Computed values

monoclinic CuNb10Rh (C2/m, No. 12) was studied in r2SCAN (remark: doubtful: the cell and its end members may not have kept one structure), where its mixing enthalpy with respect to Cmmm Nb5Rh and Cmmm Nb5Cu equals 2.692 meV atom⁻¹.